PBEsol run on delafossite CuInO2 (R-3m), +0.5% biaxial strain in the (10-10) plane finished: lowest ω_opt(Γ) (< 0 if imaginary) = 125.2 cm^-1